We ran MS2 on tantalum monosulfide (space group P-6m2, No. 187) and found that its electronic DOS in a window of about ±0.2 eV centered on the Fermi energy is 0.603 states/eV per atom and its mean carrier speed at the Fermi energy is 6.555 10⁵ m/s.
When BaO6PbSn2 (space group Amm2, No. 38) (biaxially strained by +1.6% in the (001) plane) is calculated with rev-vdW-DF2, the atomic volume is 14.5 Å3/atom.